First-principles data

| formula | space group | case | theory | remark | result |
|---|---|---|---|---|---|
| trigonal Cd2SSe | P3m1 | - | PET-OMat-S (machine-learned potential) | - | formation energy from the elements -0.63 eV atom⁻¹ |
| rhombohedral ScInN2 | R-3m | (0001) in-plane biaxial strain of +0.75% | WC | - | volume 12.0 Å³/atom |
| CdSeMoO6 | - | atomically thin sheet, biaxially strained in plane by -1.5% | HSE06@PBE | - | E_vac − E_CBM 4.56 eV |
| orthorhombic RbBaI3 | Pnma | in the unit cell of RbPbI3 | B3LYP | - | theoretical minimum direct energy gap 4.674 eV |
| rhombohedral TiCr3O6 | R3 | uniaxial strain ε = +1% along [1-100] | DFT (PBEsol) | - | D(E) averaged from about 0.2 eV below to about 0.2 eV above EF 0.374 states/eV per atom; spin polarisation of the electronic states near the Fermi level -99.73 %; maximum atom-resolved spin moment 2.171 μ_B; elastic strain energy 0.458 meV/atom; σ_uniaxial (tensile > 0) 1.747 GPa |
| TaWCo6 | P-6m2 | +1% biaxial strain in the (10-10) plane | DFT (PBE) | - | D(E) averaged from about 0.2 eV below to about 0.2 eV above EF 0.814 states/eV per atom; spin polarisation of the electronic states near the Fermi level 3.48 %; maximum atom-resolved spin moment 0.457 μ_B; elastic strain energy 3.070 meV/atom; mean in-plane normal stress in the tension-positive convention 4.538 GPa |
| tetragonal BaSrBi6 | P4/mmm | - | DFT (PBEsol) | - | formation energy from the elements -0.50 eV atom⁻¹ |
| trigonal Ga3As2Sb | P3m1 | shear strain of +6.75% between the [11-20] and [1-100] directions | DFT (PBEsol) | - | average nearest-neighbor distance ⟨dNN⟩ 2.472 angstrom; smallest first-neighbour distance of gallium 2.441 angstrom; maximum first-shell Ga–neighbour separation r_max 2.644 angstrom |
| monoclinic PdMoSe4 | P2/m | in the unit cell of PtMoSe4 | r²SCAN+rVV10 | - | D(E) averaged from about 0.2 eV below to about 0.2 eV above EF 0.603 states/eV per atom |
| monoclinic AuAl2Bi2 | C2/c | uniaxial strain ε = +0.5% along [001] | DFT (PBE) | - | D(E) averaged from about 0.2 eV below to about 0.2 eV above EF 0.355 states/eV per atom |
| cubic CuCd | Fd-3m | - | DFT (PBEsol) | without LO-TO splitting | top zone-centre optical mode 170 cm⁻¹ |
| monoclinic TiSnSe4 | P2/m | - | DFT-LDA | - | volume 22.7 Å³/atom |
| tetragonal HfZr2Nb2N5 | I4mm | - | BLYP | - | D(E) averaged from about 0.2 eV below to about 0.2 eV above EF 0.394 states/eV per atom |
| rhombohedral Sc4Al3N7 | R3m | - | SCAN | doubtful: it includes the strain energy of another functional's geometry | relative energy vs. the R-3m ordering with 29% heteroatomic pairs 0.262 meV/atom |
| MgCd2ZnS4 | P3m1 | - | SevenNet-0+D3(BJ) (machine-learned potential) | - | VRH shear modulus G 18.40 GPa; Young's modulus (Voigt–Reuss–Hill average) 50.12 GPa; C11 84.43 GPa; C12 49.55 GPa; C13 43.69 GPa; C33 103.3 GPa |
| tetragonal In3GaAs2Sb2 | P-4m2 | - | DFT (PBE) | - | bulk modulus 44 GPa |